## Hf2Si2TeSe (space group P4mm, No. 99)
r2SCAN-L results
density of states within about 0.2 eV of the Fermi level: 0.180 states/eV per atom